DFT results

crystal, case, functional, remark, net spin moment (charge state +6) [μB], "length of the S atom's shortest bond, to O (charge state +6) [Å]", intrinsic atomic orbital (IAO) charge of the S atom (charge state +6) [e]
O vacancy with added S near the amorphous SiO2/amorphous InGaZnO4 interface (model 2), 1.3 Å into the a-InGaZnO4 from interface 2, hybrid DFT (HSE06), one site in one model; the passivant doesn't stay bonded at the defect; its depth differs with its charge, 0.00, 1.519, 1.71